GGA-PBEsol gives A15 Nb3Sn (space group Pm-3n) (+3% biaxial strain in the (001) plane, other dimensions held) (remark: doubtful) an energy difference ΔE with respect to the unstrained lattice of 31.00 meV/atom.
r²SCAN gives As₂In₇P₅ (space group I4̄m2) (+4.5% biaxial strain parallel to (100), zero out-of-plane strain) an energy difference ΔE with respect to the unstrained lattice of 46.73 meV/atom and a ⟨σ∥⟩ (tension positive) of 5.705 GPa.